Compound & Space group & Functional & Remark & Energy of mixing from GaAl2N3 and GaIn2N3 in the Cc structure [meV/atom] \\
\hline
monoclinic GaAlInN$_{3}$ & Cc & hybrid DFT (HSE06) & doubtful: it includes the strain energy of another functional's geometry & 16.93 \\
triclinic Ga$_{2}$Al$_{3}$InN$_{6}$ & P1 & MACE-MPA-0+D3(BJ) (machine-learned potential) & - & 16.76 \\